First-principles data

## amorphous In-Zn oxide (In:Zn = 1:1), O atom (neighbours Zn at 1.97 Å (which has 3 O), In at 2.24 Å (5 O), In at 2.28 Å (6 O), In at 2.31 Å (5 O); 2.75 Å from the defect) at an O vacancy holding one H (charge +1; as H on metal; the missing O was bonded to 2 In and 1 Zn; nearest metals Zn at 1.9 Å, In at 1.9 Å, In at 2.1 Å, Zn at 3.4 Å and Zn at 3.5 Å)
LAK ΔSCF on r2SCAN geometries results
remark: not checked against measurements; a learned potential made the glass; without the cell's charged background, about 0.2 eV higher per unit of positive charge
O 1s core-level binding energy shift relative to the O average in the defect-free film: 0.20 eV

## perovskite-phase SrTiO3, pseudomorphic (001) film on SrRuO3, Cc symmetry
r2SCAN+rVV10 results
remark: not checked against measurements; its symmetry isn't settled
normalized projection of the VBM onto O atoms: 0.98
fraction of Ti character at the bottom of the conduction band: 0.94

## Al(CH3)Br(a) → AlBr(a) + CH3(a) on the molybdenum (111) surface
r2SCAN+rVV10//rev-vdW-DF2 results
remark: the same calculation in rev-vdW-DF2 missed its lab check
reaction barrier measured from the adsorbed reactant: 0.50 eV

## zinc-blende SiGe [F-43m], interstitial Si, an ordered alloy, charge -1, spin 1/2, about C1 symmetry, nucleus: Si with 1 Si at 2.35 Å and 3 Ge at 2.41 Å, 4.34 Å from the atom with the most spin
PBEsol on HSE06 geometries results
remark: the state is in doubt; probably depends on the cell's size; the isotropic part lacks core polarization
Si-29 contact hyperfine constant: -93.3 MHz
b(²⁹Si) (A∥ = a + 2b): -1.95 MHz

## amorphous Al2O3 with 7.2 OH per nm², Si atom (bonded to O and 3 C) of intact adsorbed SiMe3(OMe), coverage 0.90 per nm²
PBEsol ΔSCF on r2SCAN+rVV10 geometries results
remark: not checked against measurements; one small patch, and a learned potential made the glass; the surface is metastable, as it has a lower form
core-level Si 2p3/2 binding-energy shift (relative to Si bonded to O and 3 C in gaseous SiMe3(OMe)): 0.40 eV

## zirconium trialuminide [I4/mmm, #139], off-center O on Al's site, D0_23-ordered, aluminum site at Wyckoff 4c
PBEsol results
remark: not checked against measurements
formation energy above that of the most favorable O site, at the Al-rich extreme where the formation energy of a native defect falls to zero: 2.67 eV
formation energy above that of the most favorable O site, at the Zr-rich extreme where the formation energy of a native defect falls to zero: 1.18 eV
formation energy above that of the most favorable O site, for chemical potentials at the middle of their allowed range: 1.61 eV

## AuAl2 [Fm-3m], fluorite-type structure, in tension along [100], other stresses relaxed
PBEsol results
true stress at 15% tensile strain: 10.1 GPa

## wurtzite Al0.75Sc0.25N with substitutional Zn on 6.25% of cations, charge-compensated by N vacancies on 2.08% of the N sublattice, zero external stress, random alloy modelled by one Al33Sc12Zn3N47 SQS
LDA results
c-axis longitudinal speed of sound under open-circuit conditions: 8.71 km/s

## interstitial Ru in amorphous TaN, starting positions at the largest voids, after relaxation, mean over sites
PBEsol on r2SCAN geometries results
remark: the same calculation in r2SCAN missed its lab check; a learned potential made the glass; some hops end in hardly any well; single hops understate the barrier to diffusion
activation energy of the lowest-barrier elementary jump: 1.66 eV
saddle-point solution energy of the lowest-barrier hop vs. bulk Ru: 2.19 eV

## peroxide defect (q = +2) formed by hole self-trapping in amorphous Ga-Zn oxide with Ga:Zn = 5:1, no more than a few Å from an O site at the VB top that originally had Ga–O bonds of 1.83 and 1.84 Å and one Zn–O bond of 2.01 Å, Fermi level at E_c, defect-free film taken as zero
HSE06 (relaxed in HSE06) results
remark: a learned potential made the glass; not checked against measurements, and a related check on crystals missed; one site in one model
ΔE_f (charge +2): 5.33 eV

## Zr4Al3 [P6/mmm, #191], jump of one host Zr atom into a neighboring Zr vacancy, Zr(2e) → Zr(2d) jump, length 3.4 Å, vector (0.33, 0.67, 0.24) in fractional coordinates
r2SCAN + a wind-force scattering model results
remark: this method missed its lab check; the calculated sign isn't robust; its sign is often wrong in transition metals
wind effective valence times resistivity, K, with the current parallel to the atomic jump (negative sign for a wind force along the electron flow): 38 μΩ·cm
electron wind force coefficient K, ρZ*_wind, for I ⊥ c axis (negative if the atom is driven along the electron flow): -24 μΩ·cm

## gaseous WCl5(SMe2), name: pentachloro(dimethyl sulfide)tungsten
ωB97M-V without VV10//ωB97X-D3(BJ) results
remark: not checked against measurements
electronic contribution to the mean static polarizability: 25.0 Å³